Simulation summary

Ge3Si (P-3m1), +1.6% uniaxial strain along [0001]
functional: PBE
softest optical mode frequency at q = 0 (negative if unstable): 55.53 1/cm

LaFe₃Si₂ (P6/mmm)
functional: PBEsol
volumetric mass density: 6.987 g/cm3
avg. NN distance rNN: 2.468 angstrom
unit-cell edge length a: 5.259 angstrom
unit-cell parameter c: 3.599 angstrom
⟨d⟩ from the Fe site to its 8 NNs: 2.492 angstrom

lead zirconate titanate 50/50 (P4/mmm), under an applied pressure of 9 GPa
functional: SevenNet-0 (machine-learned potential)
average volume per atom: 13 Å³ per atom

Li₂CrFeO₄ (I-4m2)
functional: PBE
E_f: -1.8 eV/atom